Calculated properties

r2SCAN run on amorphous InGaZnO4 with a low mass density of 5.24 g cm⁻³, O atom (bonded to 2 Ga and 1 Zn; to 2 Ga and 2 Zn without the defect; 3.96 Å from the defect) at interstitial H (charge -1; as H on metal; nearest metals In at 1.8 Å, In at 1.9 Å, Zn at 2.8 Å, Zn at 3.0 Å and Zn at 3.3 Å) (remark: not checked against measurements; a learned potential made the glass; usually not the lowest form at this charge; includes a lasting rearrangement of the glass; without the cell's charged background, about 0.2 eV higher per unit of positive charge; with the core hole its sign may differ) finished: initial-state O 1s core-level binding energy shift relative to the O average in the defect-free film = 0.35 eV, initial-state O 1s core-level shift (CLS) from the same atom's binding energy in the pristine structure = -0.31 eV